DFT results

We ran r2SCAN on the (301) surface of Pd8Si in I4/mmm and found that its DFT-r2SCAN adsorption energy of atomic hydrogen is -0.60 eV, its DFT-r2SCAN adsorption energy of atomic oxygen is 0.27 eV and its E_ads(H) − E_ads(O) (r2SCAN) is -0.87 eV.

When Ir2W(010) in Pnma, no. 62 is calculated with r2SCAN, the DFT-r2SCAN adsorption energy of atomic hydrogen is -0.74 eV, the ΔE_OH* (r2SCAN) is -1.104 eV and the difference in adsorption energy (H minus OH) at the r2SCAN level is 0.37 eV.

When the (0001) surface of Pt2Bi3Te in P-3m1 is calculated with r2SCAN, the DFT-r2SCAN adsorption energy of atomic hydrogen is 0.54 eV, the DFT-r2SCAN adsorption energy of atomic oxygen is 1.59 eV and the E_ads(H) − E_ads(O) (r2SCAN) is -1.05 eV.

We ran r2SCAN on Zr5BN4 in I4/m, no. 87 and found that its DFT-r2SCAN adsorption energy of atomic hydrogen is -0.27 eV.

When Hf2Ga3Al in Cmmm is calculated with r2SCAN (remark: −0.12 eV on another face), the DFT-r2SCAN adsorption energy of atomic hydrogen is -0.59 eV.

We ran r2SCAN on Ni2CuO4(110) in Fd-3m, no. 227 (slab: large) and found that its DFT-r2SCAN adsorption energy of atomic hydrogen is -1.89 eV, its ΔE_CH3* (r2SCAN) is -0.61 eV and its difference in adsorption energy (H minus CH3) at the r2SCAN level is -1.28 eV.

We ran r2SCAN on GaCu4Ni15(115) in P4/mmm, no. 123 and found that its DFT-r2SCAN adsorption energy of atomic hydrogen is -0.73 eV, its DFT-r2SCAN adsorption energy of atomic chlorine is -1.55 eV and its E_ads(H) − E_ads(Cl) (r2SCAN) is 0.82 eV.

We ran r2SCAN on Ni2ZrSi2(103) in I4/mmm, no. 139 (slab: large) and found that its DFT-r2SCAN adsorption energy of atomic hydrogen is -0.19 eV, its DFT-r2SCAN adsorption energy of atomic nitrogen is -1.12 eV and its E_ads(H) − E_ads(N) (r2SCAN) is 0.93 eV.

When Pd5Se(111) in C2/m, no. 12 is calculated with r2SCAN, the DFT-r2SCAN adsorption energy of atomic hydrogen is -0.69 eV, the DFT-r2SCAN adsorption energy of atomic sulfur is -1.70 eV and the E_ads(H) − E_ads(S) (r2SCAN) is 1.01 eV.

We ran r2SCAN on AlHf(210) in Pnma, no. 62 and found that its DFT-r2SCAN adsorption energy of atomic hydrogen is -0.95 eV.

We ran r2SCAN on the (221) surface of Mn5Ga3 in Cmmm and found that its DFT-r2SCAN adsorption energy of atomic hydrogen is -0.81 eV, its DFT-r2SCAN adsorption energy of atomic nitrogen is -1.03 eV and its E_ads(H) − E_ads(N) (r2SCAN) is 0.22 eV.

We ran r2SCAN on the (103) surface of La2Ni4GeP3 in P4mm and found that its DFT-r2SCAN adsorption energy of atomic hydrogen is -0.12 eV, its DFT-r2SCAN adsorption energy of atomic sulfur is -1.914 eV and its E_ads(H) − E_ads(S) (r2SCAN) is 1.80 eV.